- reaction Si2Cl6* → 2 SiCl3* on Si-terminated hexagonal MoSi2(10-11): harmonic transition-state theory on RPBE//rev-vdW-DF2 (remark: a lower path, on which other bonds change too, may exist; only an estimate, as no saddle converged) log10 of the backward rate constant in s⁻¹ (300 °C, per site at unit coverages) -4.7, log10 of the reaction probability per collision from the gas (300 °C) -22.7
- surface reaction NH3* + F* → NH2* + HF* on the Si-terminated NiSi2(111) surface: harmonic transition-state theory on r2SCAN+rVV10//rev-vdW-DF2 (remark: the same calculation in rev-vdW-DF2 missed its lab check on barriers; a lower minimum than the products' lies just after the saddle; no saddle was found on the path) log10 of the backward rate constant in s⁻¹ (300 °C, per site at unit coverages) 13.1
- NH3* → NH2* + H* on Mo(110) precovered with 10.7 O/nm², simulation cell of 1.12 nm² in the surface plane: harmonic transition-state theory on r2SCAN+rVV10//rev-vdW-DF2 (remark: the same calculation in rev-vdW-DF2 missed its lab check on clean surfaces' barriers; the layer rearranges into a lower form than its reference; the layer has a lower arrangement that the search missed; the barrier may be too high, as the path starts above the reactants' lowest state) log10 of the backward rate constant in s⁻¹ (300 °C, per site at unit coverages) -0.8
- surface reaction CoH(PF3)4* + H* → Co(PF3)4* + H2* on the Si-terminated CoSi2(111) surface: harmonic transition-state theory on rev-vdW-DF2 (remark: this method missed its lab check on barriers; the surface itself rearranges; probably too high; only an estimate, as no saddle converged) log10 of the backward rate constant in s⁻¹ (300 °C, per site at unit coverages) 7.9
- reaction Cu(hfac)(vtms)* → Cu(vtms)* + hfac* on Cu(111), hfac: hexafluoroacetylacetonate, vtms: vinyltrimethylsilane, SiC5H12: harmonic transition-state theory on r2SCAN+rVV10//rev-vdW-DF2 (remark: the same calculation in rev-vdW-DF2 missed its lab check on barriers; a lower minimum than the products' lies just after the saddle) log10 of the backward rate constant in s⁻¹ (300 °C, per site at unit coverages) 12.8
- cleavage of Al(C2H5)(CH3)* into Al(CH3)* and C2H5* on γ-TiAl(110) terminated by Al: harmonic transition-state theory on optB88-vdW//rev-vdW-DF2 (remark: the same calculation in rev-vdW-DF2 missed its lab check on barriers; no saddle, as the path falls straight to the products; a reactant or product has no intact minimum) log10 of the backward rate constant in s⁻¹ (300 °C, per site at unit coverages) 10.7
- formation of Pt(CH3)* and CH4* from Pt(CH3)2* and H* on the Si-terminated (011) facet of PtSi (unit cell with b < a < c): harmonic transition-state theory on rev-vdW-DF2 (remark: this method missed its lab check on barriers; a much lower path may exist) log10 of the backward rate constant in s⁻¹ (300 °C, per site at unit coverages) 1.8
- hydrogen abstraction from NH3* by hfac* yielding NH2* and Hhfac* on the (111) face of iridium, Hhfac: hexafluoroacetylacetone (enol), hfac: hexafluoroacetylacetonate: harmonic transition-state theory on RPBE//rev-vdW-DF2 log10 of the backward rate constant in s⁻¹ (300 °C, per site at unit coverages) 9.7